RPBE//r²SCAN+rVV10 run on O-terminated TiN(111) with 1 ML O on the sites of the next N layer and H on 1/3 of the O atoms, reaction O-H* + MoOCl4 → O-MoOCl3* + HCl, 0.93 nm² surface unit cell (remark: r2SCAN+rVV10 missed its lab check on barriers; a lower path may exist; includes a rearrangement of the surface) finished: activation barrier (from the adsorbed state) = 0.87 eV
optB88-vdW//rev-vdW-DF2 run on the reaction Co(CO)3* → Co(CO)2* + CO* on Si-terminated CoSi2(111) precovered with 16.1 Si per nm², 1.12 nm² cell (remark: this method puts whole depositions too far uphill) finished: reaction energy (each species adsorbed separately) = -0.03 eV
r²SCAN-D4//ωB97X-D3(BJ) run on gaseous GaH2(NHtBu), name: (tert-butylamido)dihydridogallium (remark: not checked against measurements; the ion is at best metastable) finished: adiabatic electron affinity = 0.08 eV, anion vertical detachment energy = 0.81 eV
ωB97X-D3(BJ) run on gaseous SiMe2⁺, doublet, cation of: dimethylsilicon finished: Hirshfeld charge on the Si atom = 0.72 e, Hirshfeld charge on each methyl ligand = 0.14 e, Hirshfeld spin population on the Si atom = 0.73, Hirshfeld spin population on each methyl ligand = 0.14
ωB97X-D3(BJ) run on gaseous MoCl3, name: molybdenum trichloride finished: harmonic wavenumber (mode 1 of 6 in ascending order) = 70 cm-1, harmonic wavenumber (mode 2 of 6 in ascending order) = 98 cm-1, harmonic wavenumber (mode 3 of 6 in ascending order) = 99 cm-1, harmonic wavenumber (mode 4 of 6 in ascending order) = 394 cm-1, harmonic wavenumber (mode 5 of 6 in ascending order) = 456 cm-1, harmonic wavenumber (mode 6 of 6 in ascending order) = 456 cm-1
r²SCAN-D4//ωB97X-D3(BJ) run on gaseous WCp(CO)(NO), name: carbonyl(cyclopentadienyl)(nitrosyl)tungsten (remark: not checked against measurements; the double hybrid and the other functionals disagree; a ground state's spin is unsure) finished: vertical ionization energy = 7.18 eV, adiabatic ionization energy = 7.10 eV
r²SCAN+rVV10 run on one Ta adatom on defective free-standing monolayer 1T-PtSe2 (one Pt vacancy) (remark: not checked against measurements; may not be converged; the atom pulls one of the sheet's from its place; from below, a trap on the path costs more to leave) finished: barrier to pass through the sheet from where it lands (from above) = 3.86 eV, barrier to pass through the sheet from where it lands (from below) = 1.04 eV
DFT-PBEsol run on wurtzite AlN alloyed with Mg and Ti at 16.7% and 16.7% of the cation sites, respectively, (0001) film, ε_xx = ε_yy = +2%, single SQS cell (Al32Mg8Ti8N48) (remark: not checked against measurements) finished: static permittivity perpendicular to c (at fixed strain) = 10.31, static permittivity along c (at fixed strain) = 14.00
ωB97M-V//ωB97X-D3(BJ) run on SF3⁺ + O dissociation pathway of isolated SOF3⁺ (remark: not checked against measurements) finished: dissociation energy at 0 K = 3.55 eV
RPBE//rev-vdW-DF2 run on SiBr3Cl(a) → SiBr2Cl(a) + Br(a) step on the C49-TiSi2(021) slab terminated by Si (bulk cell with a < c < b) (remark: DFT didn't follow the whole path) finished: energy of the transition state relative to the gas-phase reactant = 1.11 eV
RPBE//r²SCAN+rVV10 run on InF3(01-12) surface, reaction In(C2H5)2* + F* + Zn(C2H5)2(g) → In(C2H5)3* + ZnF(C2H5)(g) at a top In atom (originally bonded to 6 F), surface unit cell of 1.17 nm² (remark: not checked against measurements; a ligand is more a radical than an anion; a state may be metastable; electrons also move or pair; its electronic state is in doubt) finished: reaction energy of the ligand's uptake = 1.62 eV
RPBE + a wind-force scattering model run on Rh2Si (space group Pnma, #62), hop of a host Si atom into an adjacent Si vacancy, jump vector (-0.5, 0, -0.29) in fractional coordinates, jump length 3.46 Å (remark: the same calculation in r2SCAN missed its lab check; its sign is often wrong in transition metals) finished: electron-wind coefficient K, the wind's effective charge times the resistivity (negative if pushed along the electron flow) (current along the jump) = 148 μΩ cm
DFT-HSE06 run on Si-substituted wurtzite GaN (cation-site fraction 12.5%) with compensating cation vacancies (cation-site fraction 4.17%), unstressed, disorder represented by a single Ga40Si6N48 quasirandom cell (remark: not checked against measurements) finished: lattice constant a = 3.155 Å, lattice constant c = 5.124 Å
r²SCAN with HSE06 band edges run on BN (space group F-43m), F on N's site, with the pure elements as reservoirs (remark: not checked against measurements) finished: formation energy with Fermi level in mid gap = 3.49 eV, most stable charge with Fermi level in mid gap = 2 e
r²SCAN + Landauer transport run on junction of (111)-oriented fcc copper with (001)-oriented C49-phase ZrSi2, written bottom/top, 19:4 surface unit cells matched, mismatch strain up to 2.4%, each crystal twisted by 1° from the previous one (close-packed rows) (remark: this method missed its lab check on sharp joins of pure metals; an idealized interface; may not be converged) finished: specific resistance = 5.24 fΩ m², mean electron reflection probability (incident from the lower Cu) = 87.3 %, mean electron reflection probability (incident from the upper ZrSi2) = 61.0 %, Landauer conductance per area = 0.1416 ×10¹⁵ S/m²
ωB97X-D3(BJ) run on the reactant complex of the gas-phase oxidative addition Rh(CH2CHCH2)(CO) + Si2H6 → Rh(CH2CHCH2)(SiH3)2(CO), singlet finished: entropy at 298 K and 1 bar relative to the separated reactants = -164.8 J/(mol K), Rh-H distance (additional bond between the two reactants) = 1.63 Å, Rh-H Mayer bond order (additional bond between the two reactants) = 0.51, total Hirshfeld charge on the first reactant's atoms = 0.13 e
ωB97M-V//ωB97X-D3(BJ) run on gas-phase ion-pair formation e⁻ + InH3(NCMe) → InH2(NCMe)⁺ + H⁻ + e⁻, NCMe: acetonitrile (remark: not checked against measurements) finished: thermochemical threshold energy at 0 K = 7.71 eV
DFT-r2SCAN run on non-crystalline In-Zn oxide of metal composition In:Zn = 1:1, undefected (remark: such values missed their lab check; a learned potential made the glass) finished: mean size of the quadrupole coupling C_Q of ⁶⁷Zn (highest of 4 quenched samples) = 22.6 MHz, scatter (1σ) of the mean size of the quadrupole coupling C_Q of ⁶⁷Zn (over 4 quenched samples) = 1.6 MHz
PBE0-D3(BJ)/SMD//B3LYP-D4 run on reaction H3PO4 + Si(OH)2(NHSiH3)(CH2SiH3) → SiH3(NH2) + Si(OH)2(CH2SiH3)(OP(O)(OH)2) in water, 1 mol dm⁻³ in pure water, undissociated forms, no explicit solvent (remark: checked against only a few measurements) finished: Gibbs energy of reaction at 25 °C = -34.9 kJ/mol
r²SCAN with HSE06 band edges run on ferroelectric LiNbO3 (space group R3c), interstitial As (remark: a lower state may be missing; the guest may have taken a host atom's site; a further charge may be stable) finished: highest stable charge = 5 e
one-shot HSE06 on r²SCAN+rVV10 orbitals and geometries run on a free-standing (0001) film of 3 cation layers cut from wurtzite (P63mc) GaN, 2×2 cell, with 3 × (OH⁻ added on the positive face and H⁺ added on the negative face) per 35 Å² cell (remark: not checked against measurements; sensitive to the arrangement of H; the k-mesh can miss a band edge) finished: electron affinity (from the bulk band edge, polarization's positive face) = 4.21 eV, electron affinity (from the bulk band edge, polarization's negative face) = 1.79 eV
DD-RSH-CAM run on cassiterite (tin(IV) oxide), substitutional K on the Sn site (remark: the host's gap may be too wide) finished: transition level above valence band (+1/-1) = 2.08 eV, transition level below conduction band (+1/-1) = 2.06 eV, transition level above valence band (-1/-2) = 2.66 eV, transition level below conduction band (-1/-2) = 1.48 eV, transition level above valence band (-2/-3) = 3.01 eV, transition level below conduction band (-2/-3) = 1.13 eV
r²SCAN ΔSCF run on amorphous phase of In-Ga-Zn-O with 2:1:1 cation stoichiometry, Zn atom (neighbours O at 1.92, 1.93, 2.01 and 2.02 Å; nearest metal Zn at 2.83 Å; 2.23 Å from the defect) at interstitial H (charge +1; as a hydroxyl; nearest metals Zn at 2.2 Å, Ga at 2.4 Å, Zn at 2.4 Å, In at 2.6 Å and In at 2.8 Å) (remark: not checked against measurements; a learned potential made the glass; without the cell's charged background, about 0.2 eV higher per unit of positive charge) finished: core-level Zn 2p binding-energy shift (relative to its element's mean in the defect-free film) = 0.21 eV
TASK on r²SCAN geometries run on In2O3:W (Ia-3, [W] = 9.5×10²⁰ cm⁻³, 3.12% of In sites), dopants: neutral and periodic, site neighbors: 6 O, lattice: undoped r2SCAN, site symmetry: 2, SOC: off (remark: not checked against measurements; another form is close in energy, and other methods may prefer it) finished: shift of the valence band edge on doping (aligned at the host's cores) = -0.058 eV, spectral weight kept by the valence band edge = 93 %, share of the valence band edge on W = 0.0 %, spin splitting of the valence band edge (minority minus majority) = 0.005 eV, shift of the conduction band edge on doping (aligned at the host's cores) = -0.030 eV, spectral weight kept by the conduction band edge = 95 %